Simulation summary

Within r2SCAN + SOC, mobile electrons in WO$_2$(SeO$_3$) (Cc) is found to have an absolute Seebeck coefficient S(T = 600 K) at doping level N = 1e+18 cm⁻³ of -801 μV/K, an absolute Seebeck coefficient S(T = 600 K) at doping level N = 1e+19 cm⁻³ of -602 μV/K, an absolute Seebeck coefficient S(T = 600 K) at doping level N = 1e+20 cm⁻³ of -403 μV/K and an absolute Seebeck coefficient S(T = 600 K) at doping level N = 1e+21 cm⁻³ of -200 μV/K.
Electrons in ScAl(BO3)2 (R-3) was studied in r2SCAN + SOC, where its absolute Seebeck coefficient S(T = 600 K) at doping level N = 1e+18 cm⁻³ equals -838 μV/K, its absolute Seebeck coefficient S(T = 600 K) at doping level N = 1e+19 cm⁻³ equals -640 μV/K, its absolute Seebeck coefficient S(T = 600 K) at doping level N = 1e+20 cm⁻³ equals -442 μV/K and its absolute Seebeck coefficient S(T = 600 K) at doping level N = 1e+21 cm⁻³ equals -246 μV/K.